Computed values

[DFT (PBEsol)] Ti5Si3C in P63/mcm, no. 193, ε_biax = +1% in the (0001) plane: theoretical band gap = 0.0 eV
[PBEsol+D3] AgLiSO4 in P63, on the lattice of KLiSO4: theoretical band gap = 2.6 eV